Computed values

We ran PBE0-D3(BJ) on r²SCAN+rVV10 geometries on one H2 molecule in Y₂Si₂O₇ (amorphous) (min.-energy site, 1 cell, d(center–nearest atom) = 2.44 Å in pristine glass, min. contact d(H···O) = 2.24 Å) (remark: not checked against measurements; a learned potential made the glass) and found that its energy of solution from the gas phase (negative if energetically favourable) is -0.14 eV.
We ran G0W0@ωB97X-D3(BJ)//ωB97X-D3(BJ) on gaseous Ga(CF3) (name: (trifluoromethyl)gallium) (remark: not checked against measurements) and found that its electron binding energy of occupied level 8, numbered downward from the highest with degenerate levels taken together is 22.6 eV, its electron binding energy of occupied level 9, numbered downward from the highest with degenerate levels taken together is 27.3 eV, its electron binding energy of occupied level 10, numbered downward from the highest with degenerate levels taken together is 37.2 eV and its electron binding energy of occupied level 11, numbered downward from the highest with degenerate levels taken together is 39.6 eV.
We ran RPBE on the isolated Fe adatom on Co(0001) at an A step (square microfacet) and found that its first-neighbor distance to Co at the foot of the step is 2.36 Å, its Bader charge at the step's foot is 0.23 e and its absolute Hirshfeld spin moment at the foot of the step is 3.11 Bohr magnetons.
We ran r2SCAN on a near-interface Ga vacancy, SiO₂ on the polar faces of Al₀.₂₅Ga₀.₇₅N (at 5.8 Å into Al₀.₂₅Ga₀.₇₅N off interface 1, the Al₀.₂₅Ga₀.₇₅N (0001) metal-polar face bordering SiO₂, with bonds to 4 N) (remark: one site in one model; the defect moves or rebonds away from this site; not converged with the cell's size; a broken-symmetry spin state; the same calculation in HSE06 missed its lab check) and found that its disproportionation energy U_eff for 2 D^q → D^(q+1) + D^(q−1), q = +1 is -0.27 eV.
When the reaction MoO(acac)2* → Mo(acac)2* + O* on Mo(111) (acac: acetylacetonate) is calculated with rev-vdW-DF2 (remark: this method missed its lab check), the activation barrier relative to the adsorbed reactant is 0.65 eV.
When a free-standing (-111) film of 6 cation layers cut from monoclinic (P21/c) ZrO2 (bare, doped with 1 Sn for Zr per 44 Å² cell, dopants in the second cation layer) is calculated with r²SCAN on r²SCAN+rVV10 geometries (remark: not checked against measurements), the solution energy (taking up rutile SnO2 and giving off monoclinic ZrO2) is 0.501 eV per Sn and the vacuum-level offset of the doped film minus that of the undoped film (dopant-side face relative to the opposite face) is -0.01 eV.
When one impact of a neutral 25 eV Ar atom on bare amorphous Al2O3 (incident along the normal, on a line that passes 0.79 Å from O 0.6 Å below the top and 0.88 Å from Al 1.2 Å below the top, slab at 0 K, depths below the host's highest atom, negative above it) is calculated with r²SCAN molecular dynamics (remark: one trajectory, not a mean; a learned potential made the glass), the slab KE at t = 56.5 fs is 10.36 eV, the slab KE at t = 78 fs is 11.27 eV, the slab KE at t = 99.2 fs is 9.96 eV, the slab KE at t = 122.4 fs is 9.10 eV, the slab KE at t = 143.9 fs is 10.31 eV and the slab KE at t = 167 fs is 8.97 eV.
When CH₃NCH₂ adsorbed on the Al/Ru-terminated RuAl(110) surface is calculated with r²SCAN+rVV10//rev-vdW-DF2 (remark: the same calculation in rev-vdW-DF2 missed its lab check; the slab's lower magnetic state isn't used), the energy of adsorption (negative = exothermic) is -2.15 eV and the energy of formation from CH₄(g), NH₃(g) and H₂(g) is 1.34 eV.
When a free-standing (011) film of 8 cation layers cut from polar orthorhombic (Pca21) HfO2 (polar axis c, with 1 × (F⁻ added on the positive face and O replaced by F on the negative face) per 37 Å² cell) is calculated with HSE06 on r²SCAN+rVV10 geometries (remark: not checked against measurements; the bare film is only metastable), the energy of reaction of HF with the clean slab to give surface charges and H₂O, per charge pair (negative if downhill) is -3.787 eV and the change in ionization potential relative to the bare film (from the bulk VBM, averaged over both surfaces) is 1.41 eV.
We ran r2SCAN on Ga at the Mo/TiN coincidence phase boundary, (110) plane of Mo against the Ti-terminated (111) plane of TiN (most compressed Mo site, solute density 1/0.98 nm⁻², coincidence cell 14:13, twist 0.8°, ε(TiN) = 0.2%, -2.7%) (remark: not checked against measurements; an idealized interface, with no sites tried inside the TiN) and found that its E_seg vs. substitutional solute in bulk Mo (E_seg < 0: segregation favored) is 0.18 eV.
We ran ωB97X-D3(BJ) on the gas-phase silylation reaction SnCl₂ + SiHCl₃ → Sn(SiCl₃)Cl + HCl and found that its r(Sn–Si) for the bond formed in the first product is 2.61 Å, its BO_Mayer(Sn–Si) of the new bond in product 1 is 0.89, its q_Hirshfeld(Sn) in product 1 is 0.38 e, its new H–Cl bond length in the second product is 1.28 Å and its second-product Mayer bond order for the newly created H–Cl bond is 0.99.
We ran HSE06-D3(BJ)//r²SCAN+rVV10 on the etch step (*O)3SiF + Cl(g) → (*O)2SiClF + *O• (Cl• breaking the Si-O back bond, from the Si side) on amorphous SiO₂ surface with an F coverage of 4.1 nm⁻² (one Si at the site coordinated before the step to F at 1.56 Å and O at 1.61, 1.62 and 1.63 Å, 1.45 nm² simulation cell) (remark: not checked against measurements; one patch of a glass that a learned potential made; one site of one small amorphous model; the surface is metastable, as it has a lower form; without the halogen atom's spin-orbit coupling) and found that its E_ads before reaction (negative = bound) is -0.25 eV, its reaction energy referenced to the separated reactants is 1.20 eV and its ΔE_rxn (separated reactants → product, most favourable site found) is 0.17 eV.
We ran LAK on r²SCAN geometries on a Zn atom (bonded to 4 O; 2.98 Å from the defect) at interstitial H (charge -1; as H on metal; nearest metals Zn at 1.7 Å, Ga at 1.8 Å, Ga at 2.7 Å, Zn at 2.8 Å and Zn at 3.0 Å) in amorphous Ga-Zn-O with Ga:Zn = 1:2 (remark: such values missed their lab check; a learned potential made the glass; usually not the lowest form at this charge; includes a lasting rearrangement of the glass) and found that its QCC C_Q for Zn-67 is 26.0 MHz.
When the aqueous equilibrium [MoO(OH)3(H2O)] + H4SiO4 ⇌ [MoO(H3SiO4)(OH)2(H2O)2] (ligand, in any protonation state: silicate) is calculated with ωB97M-V/SMD//B3LYP-D4 with no outer waters (remark: not checked against measurements, and ωB97M-V/SMD's mean absolute error on binding constants is 9.3 log units), the log K at 25 °C is 0.1 and the Δ_rG° at 25 °C is -0.6 kJ/mol.
We ran r2SCAN on Sr on Si's site in zinc-blende GeSi (F-43m) (ordered model, neutral, Sr relaxed off the site, like an interstitial beside a vacancy) (remark: rough, as its electronic state depends on the k-points) and found that its Sr off-site displacement Δr is 1.02 Å.
We ran HSE06 on polar orthorhombic (Pca21) ZrO₂ with Ge on 6.25% of the cation sites and Ti on 6.25% of the cation sites (zero external stress, random alloy modelled by one Zr₂₈Ge₂Ti₂O₆₄ SQS) (remark: not checked against measurements; the polar phase is strongly distorted) and found that its lattice constant a is 5.339 Å, its unit-cell dimension along the b axis is 5.013 Å and its c is 5.067 Å.